Simulation summary

With LAK on r2SCAN geometries, we obtain for a Zn atom (bonded to 4 O at 1.88 to 2.12 Å) in non-crystalline In–Ga–Zn oxide with [In]:[Ga]:[Zn] = 3:2:1 (defect-free, quenched sample 6) (remark: such values missed their lab check; a learned potential made the glass) a ⁶⁷Zn NMR quadrupolar coupling parameter C_Q of 30.3 MHz.